{"compound": "gaseous RhOBr2", "system": "name: dibromooxorhodium", "method": "G0W0@ωB97X-D3(BJ)//ωB97X-D3(BJ)", "remark": "not checked against measurements", "ionisation energy of occupied level 19, counted from the highest, degenerate levels grouped [eV]": 16.4, "ionisation energy of occupied level 20, counted from the highest, degenerate levels grouped [eV]": 24.4, "ionisation energy of occupied level 21, counted from the highest, degenerate levels grouped [eV]": 29.7, "ionisation energy of occupied level 22, counted from the highest, degenerate levels grouped [eV]": 30.7}